Computed values

SiN(C(CH$_{3}$)(NCH$_{3}$))(CH$_{3}$) on a (10-11)-oriented Ru surface was studied in optB88-vdW//rev-vdW-DF2 (remark: the same calculation in rev-vdW-DF2 missed its lab check; some starts fell apart, so it may be short-lived), where its reaction energy of formation from gaseous CH$_{4}$, NH$_{3}$, SiH$_{4}$ and H$_{2}$ equals 0.46 eV.
An Al atom occupying a Ni lattice site in NiSi in Pnma (rich limits set by the pure elements or spontaneous vacancies, ignoring other compounds) was studied in RPBE on r²SCAN geometries (remark: not checked against measurements), where its heat of solution of bulk aluminum at the Ni-rich limit equals 2.08 eV and its heat of solution of bulk aluminum at the Si-rich limit equals 1.16 eV.
Al$_{9}$Rh$_{2}$ in P2$_{1}$/c (r2SCAN structure, axes a < b < c) was studied in PBEsol + Boltzmann transport with a constant mean free path (remark: not checked against measurements), where its orbital contribution to the transverse MR ratio (3-axis avg., B·λ = 100 T·nm) equals 3.9 %, its orbital contribution to the transverse MR ratio (3-axis avg., B·λ = 1000 T·nm) equals 73 %, its three-axis-averaged longitudinal orbital magnetoresistance at Bλ = 100 T·nm equals 2.3 % and its three-axis-averaged longitudinal orbital magnetoresistance at Bλ = 1000 T·nm equals 37 %.
Within r²SCAN, a metal with a share of the trapped electrons at interstitial H (charge -1; with two electrons trapped on metals) in amorphous In-Zn oxide (In:Zn = 1:2) (remark: such values missed their lab check, which had only other elements; a learned potential made the glass; most sites may ionize in a larger cell; some sites include a lasting rearrangement of the glass; most sites are probably less stable than at charge +1) is found to have a ¹¹⁵In C_Q magnitude (mean of 9 In sites) of 294 MHz, a lower end of the range of ¹¹⁵In C_Q magnitudes at 9 indium sites of 209 MHz, a maximum magnitude of the ¹¹⁵In quadrupolar coupling constant C_Q over 9 In sites of 501 MHz and a 1σ spread in the magnitude of C_Q(¹¹⁵In) across 9 In sites of 100 MHz.
Within PBE0-D3(BJ)//ωB97X-D3(BJ), the gas-phase dissociative ionization e⁻ + Hf(vinyl)4 → Hf(vinyl)3⁺ + C2H3 + 2 e⁻ (remark: not checked against measurements) is found to have a thermochemical onset at 0 K of 9.23 eV.
Within PBE0-D3(BJ)//ωB97X-D3(BJ), gas-phase TaHCl fragmenting into TaCl and atomic hydrogen (remark: not checked against measurements; includes a large, rough spin-orbit shift; a ground state's spin is unsure) is found to have an energy required to break the bond at T = 0 K of 3.01 eV.
a free pair of neutral vanadium and yttrium atoms (lowest electronic state found, positive if the Y end is positive) was studied in scalar-relativistic r²SCAN, where its dipole at 0.6 Å internuclear separation equals 2.72 D, its dipole at 0.7 Å internuclear separation equals 2.53 D, its dipole at 0.8 Å internuclear separation equals 1.29 D, its dipole at 0.9 Å internuclear separation equals 0.72 D, its dipole at 1 Å internuclear separation equals 0.15 D and its dipole at 1.1 Å internuclear separation equals 0.17 D.
the aluminum vacancy at the aluminum-terminated (110) face of Al$_{3}$Nb in the D022 structure (ideal cut, lowest-energy termination) was studied in RPBE + transition-state theory with r²SCAN vibrations (remark: the same calculation in r2SCAN missed its lab check on pure metals' adatoms), where its base-10 logarithm of the defect diffusion coefficient (cm²/s) across [-110] at 300 °C equals -10.9, its log10 of the surface mass-transport diffusivity δD (cm³/s) at 100 °C across [-110], stoichiometric crystal equals -40.0, its log10 of the surface mass-transport diffusivity δD (cm³/s) at 300 °C across [-110], stoichiometric crystal equals -29.1 and its log10 of the surface mass-transport diffusivity δD (cm³/s) at 400 °C across [-110], stoichiometric crystal equals -26.1.
Within HSE06 on r²SCAN geometries, an O atom (neighbours Ga at 1.81 Å (which has 3 O), Zn at 1.96 Å (4 O), In at 2.19 Å (6 O); 3.05 Å from the defect) at an O vacancy (charge +1; the missing O was bonded to 2 Ga and 1 Zn; nearest metals Ga at 1.8 Å, Zn at 2.0 Å, Ga at 2.6 Å, Ga at 3.0 Å and Zn at 3.5 Å) in amorphous InGaZnO4 (cooled at 3 K/ps) (remark: not checked against measurements; a learned potential made the glass; this form is never the stable one in HSE06) is found to have a ¹⁷O isotropic hyperfine coupling constant of -55.7 MHz, a ¹⁷O HFC tensor principal value of least magnitude of -42.1 MHz, a principal ¹⁷O hyperfine coupling constant of intermediate magnitude of -42.7 MHz and a principal ¹⁷O hyperfine coupling constant of largest magnitude of -82.4 MHz.
a free-standing Hf$_{0.5}$Zr$_{0.5}$O$_{2}$ slab (parent phase: tetragonal P42/nmc, orientation: (112), cation layers: 8) (indexed on a 3.6 × 3.6 × 5.2 Å cell, Hf and Zr in alternate planes, with 1 × (O replaced by NH) on each face per 37 Å² cell) was studied in r²SCAN+rVV10 (remark: not checked against measurements; it may have no barrier to the lower form; sensitive to the arrangement of H; only metastable), where its interlayer spacing between cation layers 1 and 2 (numbered from the surface with the higher vacuum level) equals 1.542 Å, its interlayer spacing between cation layers 2 and 3 (numbered from the surface with the higher vacuum level) equals 1.953 Å, its interlayer spacing between cation layers 3 and 4 (numbered from the surface with the higher vacuum level) equals 1.788 Å, its interlayer spacing between cation layers 4 and 5 (numbered from the surface with the higher vacuum level) equals 1.808 Å, its interlayer spacing between cation layers 5 and 6 (numbered from the surface with the higher vacuum level) equals 1.827 Å and its interlayer spacing between cation layers 6 and 7 (numbered from the surface with the higher vacuum level) equals 1.886 Å.
Within optB88-vdW//rev-vdW-DF2, the splitting of cyclo[CH$_{2}$CH$_{2}$CHCHCH] into cyclopentadiene and atomic hydrogen on nickel (111) (all species adsorbed) (remark: the same calculation in rev-vdW-DF2 missed its lab check) is found to have a forward activation barrier from the adsorbed reactant of 0.42 eV.
Within HSE, a B atom occupying a Ge lattice site neighboring a H interstitial defect in zinc-blende SiGe in F-43m (an ordered alloy, charge -1, spin 1/2, about C3v symmetry, nucleus: Si with 1 H at 1.75 Å and 3 Ge at 2.37 Å, with the most spin) (remark: this charge is never the stable one; probably depends on the cell's size; the isotropic part lacks core polarization) is found to have a weakest principal silicon-29 hyperfine coupling of -139 MHz, an intermediate-magnitude principal value of the ²⁹Si hyperfine tensor of -139 MHz and a ²⁹Si HF tensor principal value A$_{ii}$ (largest in magnitude) of -229 MHz.